First-principles data

Formula & Symmetry & Case & Method & Remark & Result \\
\hline
HfO$_{2}$($\bar{1}$11) (monoclinic, hydroxylated, 2.3 terminal OH nm⁻² + 2.3 bridging OH nm⁻²) & - & C atom (in C4H10O3P; bonded to 2 H and 2 C; one of 2 alike) of reacted BuPO3H2 (split into C4H10O3P (on Hf) and H (on O)), surface coverage 0.76 nm⁻² & HSE06 ΔSCF on r2SCAN+rVV10 geometries & not checked against measurements; other products may be lower & core-level C 1s binding-energy shift (relative to C bonded to 2 H and 2 C in gaseous BuPO3H2, 1.52 and 1.52 Å from its heavy neighbours) -0.22 eV \\
bare Pt(111) & - & reaction [C6H15O3Si]* + MoO2Cl2 → Cl* + [C6H15O3Si]MoO2Cl* at a full inhibitor layer of trimethoxy(propyl)silane (bound by Si(nPr)(OMe)3 → SiC6H15O3* + ½ H2; 1.8 per nm²), 1.67 nm² cell, gas at 10 Pa & transition-state theory on optB88-vdW//r2SCAN+rVV10 & not checked against measurements; from a constrained structure, not a true saddle; the product can fall back, so it assumes a further step that takes 1 s; the top may be a constrained point on the way into the layer; with estimated vibrations & common logarithm of the net per-site reaction rate in s⁻¹ at 250 °C, competition from other reactions ignored -7.0; common logarithm of the net per-site reaction rate in s⁻¹ at 400 °C, competition from other reactions ignored -8.3; common logarithm of the net per-site reaction rate in s⁻¹ at 550 °C, competition from other reactions ignored -9.2 \\
periodic anatase TiO$_{2}$/SiO$_{2}$ (001) heterostructure & - & 2 and 2 cation planes in turn, stress-free, space group P21/m, the ideal anatase cell's axes a ≤ b, single domain at 0 K and fixed strain & DFT (PBEsol) & the same calculation in r2SCAN+rVV10 missed its lab check & average static permittivity ⟨ε$_{s}$⟩ 14.5; static permittivity ε$_{⊥}$ perpendicular to the layers 10.8; static k-value in the a direction 17.2; b-axis static dielectric constant 15.4; ε$_{c}$(0) 10.9 \\
diamond-cubic Ge & Fd$\bar{3}$m & substitutional tellurium (TeGe), +2 charge state, 1 × 10²⁰ defects per cm³, excluding phonon scattering by free carriers & r2SCAN + T-matrix and Boltzmann transport & this method missed its lab check on dopants that give free carriers & lattice thermal conductivity κ$_{L}$ at room temperature in the mass-only approximation for defect scattering 51.2 W/m-K; LTC at room temperature with the defect modelled solely by changes in interatomic force constants 50.0 W/m-K \\
hydrogen transfer from adsorbed CH$_{3}$CCH to the N-terminated ε-TaN(10$\bar{1}$1) surface to form adsorbed CH$_{2}$CCH & - & - & harmonic transition-state theory on optB88-vdW//rev-vdW-DF2 & the same calculation in rev-vdW-DF2 missed its lab check on barriers & 200 °C forward rate constant, log10(k/s⁻¹) 9.0; 300 °C forward rate constant, log10(k/s⁻¹) 9.7; 400 °C forward rate constant, log10(k/s⁻¹) 10.3; log10 of the reverse rate coefficient in s⁻¹ per surface site at 300 °C, for unit coverages of the reacting species 2.2; log10 γ at 300 °C, γ = reaction probability per gas-surface collision 0.0 \\
clean RuAl(110) & - & surface Al atom (bonded to 6 Ru and 3 Al, and to N of the adsorbate; level with the adsorbate-free surface's top heavy atom) beside adsorbed atomic N, surface coverage 1.00 nm⁻² & RPBE ΔSCF on r2SCAN+rVV10 geometries & its lab check passed, but had no case like this & Al 2p3/2 core-level shift with respect to the substrate line 0.56 eV \\
Si0.5Ge0.5(100)-(2×1), with one H on each dimer atom, after replacing 3.3 H per nm² by I & - & 1.23 nm² cell & r2SCAN+rVV10 & one random arrangement of the alloy & mean net atomic charge (Bader) of added I with 1 Ge neighbours -0.33 e; mean I-Ge bond length for added iodine bonded to 1 Ge 2.544 Å \\
gaseous Pd(allyl)(OH) & - & name: (allyl)(hydroxo)palladium & binary-encounter-Bethe (BEB) theory on Hartree-Fock orbitals with an ωB97M-V threshold & not checked against measurements; Hartree-Fock's electronic state may differ from DFT's & Maxwellian electron-impact ionization rate coefficient at T$_{e}$ = 2 eV 3.9e-16 m³/s; Maxwellian electron-impact ionization rate coefficient at T$_{e}$ = 3 eV 2.8e-15 m³/s; Maxwellian electron-impact ionization rate coefficient at T$_{e}$ = 5 eV 1.8e-14 m³/s; Maxwellian electron-impact ionization rate coefficient at T$_{e}$ = 10 eV 9.1e-14 m³/s \\
interfacial N in the Rh(111)/SiO$_{2}$(0001) coincidence interface (crystalline SiO$_{2}$, α-quartz structure, O-terminated) & - & solute coverage 1 atom per 0.81 nm², 13:4 coincidence cell, 13.9° rotation, SiO$_{2}$ strained -1.5% and -1.5% & r2SCAN meta-GGA & this method missed its lab check; an idealized interface, with no sites tried inside the SiO2; the host has moments that may be an artifact; the fracture surfaces are metastable; the bare oxygen-rich face may have a lower form & ΔW$_{sep}$ per solute atom (Rice-Wang), solute on the Rh fracture surface, negative for embrittlement -1.25 eV; change in the Griffith work of interfacial separation due to the solute (solute on the Rh fracture surface) -0.25 J/m^2 \\
β-Si$_{3}$N$_{4}$(0001) precovered with 6.0 F/nm² and 6.0 NH/nm², with 0.7 N/nm² each then replaced by 3 F & - & removal of one surface atom as SiF4(g), 1.50 nm² surface cell & rev-vdW-DF2//r2SCAN+rVV10 & not checked against measurements; a rebuilt layer, which a real surface needn't reach; an upper bound & energy required for removal at the least strongly held site found, any ligands being taken from the surface 3.81 eV \\
ordered Hf$_{0.5}$Zr$_{0.5}$O$_{2}$ & P$\bar{1}$ & chromium atom occupying a hafnium lattice site (CrHf), chemically ordered alloy, elemental reservoirs (Δμ$_{i}$ = 0 for all species) & HSE06 hybrid DFT & a hybrid suits this metal reservoir poorly; not checked against measurements & formation energy with the Fermi level at midgap 5.21 eV; defect charge state q (E$_{F}$ at midgap) -1 e; charge-state +2 formation energy (E$_{F}$ at the VB maximum) 5.16 eV; charge-state +1 formation energy (E$_{F}$ at the VB maximum) 5.55 eV; charge-state 0 formation energy (E$_{F}$ at the VB maximum) 6.42 eV; charge-state -1 formation energy (E$_{F}$ at the VB maximum) 7.94 eV \\
third transition state of HF-aided water attack on the silicon nitride model cluster Si(NH$_{2}$)$_{3}$-NH$_{2}$ in aqueous solution (Si–N cleavage pathway) & - & 3 further explicit waters, etchant at 1 mol/L, associative path; at this point: 2 H transfers & ωB97M-V/SMD//B3LYP-D4 & - & bond order (Wiberg) of the Si–N linkage to the departing fragment 0.64; net atomic charge of the silicon centre from intrinsic atomic orbitals 1.74 e; leaving N atom charge (IAO) -0.93 e \\
2H-MoS$_{2}$ & P6$_{3}$/mmc & nitrogen–hydrogen complex (N$_\text{S}$–H$_\text{i}$), 2H polytype, at the measured lattice, charge 0, C3v symmetry, local vibrational mode: the 2nd highest of 5, a bend or wag of H across its bond to N, 2-fold degenerate & HSE06 hybrid DFT & - & harmonic vibrational frequency 910 1/cm \\
gaseous Zr(NEtMe)⁺ & - & triplet, rearranged, cation of: (ethylmethylamido)zirconium & ωB97M-V//ωB97X-D3(BJ) & the singlet is spin-contaminated, so the true gap is probably about twice this & singlet energy relative to the triplet (without ZPE) 0.16 eV \\
Al(N(CH$_{3}$)$_{2}$)3Br* on Al-terminated Al$_{3}$Ti(110) & - & - & optB88-vdW//rev-vdW-DF2 & the same calculation in rev-vdW-DF2 missed its lab check & energy of formation from Al(s), HBr(g), CH$_{4}$(g), NH$_{3}$(g) and H$_{2}$(g) 0.51 eV \\
the reaction AlCl3* → AlCl2* + Cl* on Rh(111) & - & - & r2SCAN+rVV10//rev-vdW-DF2 & this method puts whole depositions too far uphill; the slab's lower magnetic state isn't used & ΔE$_{rxn}$ (species adsorbed separately) -0.26 eV \\